First-principles data

With r²SCAN, we obtain for monoclinic AgAlF5 [C2/c] a mass density of 4.24 g/cc, an E_compound − E_competing phases of 61 meV per atom and a cohesion energy of 4.27 eV/atom.